Calculations on Hf2Fe4SnC (P4/mmm) (on the lattice of Ti2Fe4SnC) with PBEsol (remark: doubtful) yield a density of states within about 0.2 eV of the Fermi level of 0.237 states/eV per atom. With AM05, we obtain for GaNi3 (Pm-3m) a density of states within about 0.2 eV of the Fermi level of 0.967 states/eV per atom, a mean Fermi velocity of 2.321 10⁵ m/s, a spin polarisation near the Fermi level of -38.75 % and a largest spin moment on one atom of 0.263 μB. With PBE, we obtain for FeVN2 (#166) a density of states within about 0.2 eV of the Fermi level of 0.859 states/eV per atom and a mean Fermi velocity of 2.510 10⁵ m/s. Calculations on Nb4AsP3 (C2) (+1.5% shear strain between [001] and [010]) with r2SCAN (remark: doubtful) yield a density of states within about 0.2 eV of the Fermi level of 0.104 states/eV per atom.